First-principles data

1. Ca1 Cl3 Rb1 in Pm-3m, no. 221: HSE calculated min. direct gap 6.67 eV